Calculations on the band of the C-C stretch of CH3 bonded to C (mixed with the rock of CH3 bonded to C; N-C stretch of CH3 bonded to N; the higher in wavenumber of 2 such; one mode per cell) at the reacting site after the step (O)2Hf(NEtMe)2* + H2O → (O)2Hf(NEtMe)(OH)* + HNEtMe (earlier: Hf(NEtMe)4 binds at O-H and loses NEtMe as HNEtMe, then the grafted group loses NEtMe as HNEtMe to another O-H) on amorphous SiO2 with 4.1 OH per nm² (1.5 nm² cell) with DFT-PBEsol (remark: one small patch, and a learned potential made the glass; the product may have lower forms) yield a mean length of the stretching bonds of 1.522 Å.